## NaFeAs (P4/nmm, No. 129), (1 0 0) face, 5.8 Å thick layer
LDA results
remark: doubtful
density of states within about 0.2 eV of the Fermi level: 1.198 states/eV per atom

## CoNiGe₂ (Pmn2₁, No. 31), (0 1 0) face, 5.3 Å thick layer
PBE results
density of states within about 0.2 eV of the Fermi level: 1.067 states/eV per atom

## Mg₅In (P6̄2m, No. 189), (101̄0) face, 14.4 Å thick layer
PBEsol results
remark: doubtful
density of states within about 0.2 eV of the Fermi level: 0.484 states/eV per atom

## HfTi3, (0001) film, about 9 Å thick
LDA results
density of states within about 0.2 eV of the Fermi level: 1.571 states/eV per atom

## TiAl (P3̄m1, No. 164)
WC results
density of states within about 0.2 eV of the Fermi level: 0.776 states/eV per atom
mean Fermi velocity: 3.646 10⁵ m/s

## AuSn₂ (I4/mmm, No. 139), (0 0 1) face, 12.9 Å thick layer
WC results
density of states within about 0.2 eV of the Fermi level: 0.380 states/eV per atom

## FeCl₂ (R3̄m, No. 166), 2D sheet, 1 monolayer
LDA results
density of states within about 0.2 eV of the Fermi level: 0.834 states/eV per atom
spin polarisation near the Fermi level: -100 %
largest spin moment on one atom: 3.482 μB

## TaTiRu2 (P4/mmm), (110) surface, 6.6 Å film
PBEsol results
density of states within about 0.2 eV of the Fermi level: 0.786 states/eV per atom

## Hf, (101̄0) surface slab, ~11 Å thick, outermost Hf replaced by Sc
LDA results
density of states within about 0.2 eV of the Fermi level: 1.123 states/eV per atom

## HfVSe₄ (P2/m, No. 10), 2D sheet, 1 monolayer
LDA results
density of states within about 0.2 eV of the Fermi level: 0.509 states/eV per atom
spin polarisation near the Fermi level: 76.79 %
largest spin moment on one atom: 1.171 μB

## Ni₂GeSi (Pmc2₁, No. 26), (0 1 0) face, 11.5 Å thick layer
LDA results
density of states within about 0.2 eV of the Fermi level: 0.511 states/eV per atom

## HfTe₂ (P3̄m1, No. 164), 2D sheet, N = 2 layers
LDA results
density of states within about 0.2 eV of the Fermi level: 0.285 states/eV per atom

## VNbC2 (P-6m2), (11-20) surface, 6.1 Å film
r2SCAN results
density of states within about 0.2 eV of the Fermi level: 0.571 states/eV per atom

## Si₃CGe₂ (P3m1, No. 156), (112̄0) face, 5.5 Å thick layer
AM05 results
density of states within about 0.2 eV of the Fermi level: 0.406 states/eV per atom

## Nb₃Au₂, (001) surface slab, ~8 Å thick, outermost Au replaced by Hg
PBE results
remark: doubtful
density of states within about 0.2 eV of the Fermi level: 1.006 states/eV per atom

## NbCrC (P4/nmm, No. 129), (1 0 0) face, 6.2 Å thick layer
r2SCAN results
remark: doubtful
density of states within about 0.2 eV of the Fermi level: 0.555 states/eV per atom
spin polarisation near the Fermi level: 7.10 %
largest spin moment on one atom: 2.308 μB

## SnCu, (101̄0) surface slab, ~7 Å thick
r2SCAN results
density of states within about 0.2 eV of the Fermi level: 0.499 states/eV per atom

## NbSiAs, (100) surface slab, ~10 Å thick, outermost As replaced by Sn
LDA results
density of states within about 0.2 eV of the Fermi level: 0.506 states/eV per atom

## HfZr2CN2 (I4mm), (110) surface, 4.6 Å film
LDA results
density of states within about 0.2 eV of the Fermi level: 0.360 states/eV per atom

## BaCaSi4 (C2221), (110) surface, 6.5 Å film
PBE results
remark: doubtful
density of states within about 0.2 eV of the Fermi level: 0.383 states/eV per atom

## B2 CoAl (Pm-3m)
r2SCAN results
density of states within about 0.2 eV of the Fermi level: 0.344 states/eV per atom

## TiMoC₂ (R3̄m, No. 166), (112̄0) face, 7.6 Å thick layer
LDA results
density of states within about 0.2 eV of the Fermi level: 0.605 states/eV per atom

## θ-Al₂Cu, (1 0 1) face, 5.6 Å thick layer
PBE+D4 results
density of states within about 0.2 eV of the Fermi level: 0.315 states/eV per atom

## Li₂Sn₅ (P4/mbm, No. 127), (1 0 0) face, 15.2 Å thick layer
RPBE+D3 results
density of states within about 0.2 eV of the Fermi level: 0.342 states/eV per atom